First-principles data

At the LDA level, CaMg5AlGa (C2/c, monoclinic) (remark: doubtful: it includes the strain energy of another functional's geometry) shows a formation energy from the elements of -0.12 eV per atom.

At the r2SCAN level, the (11-20) surface of SrIn2SnO6 (R-3) (8.3 Å film) shows a surface energy of 1.14 J m-2.

According to HSE06, Y2NiF8 (110) (C2/m, monoclinic) (11.0 Å thick film) has a maximum local spin moment of 1.791 μ_B.

At the r2SCAN level, the point defect Sc_V in tetragonal LaVO4 (I4_1/amd, tetragonal) (1/6 substitution) shows a maximum local spin moment of 0.385 μ_B.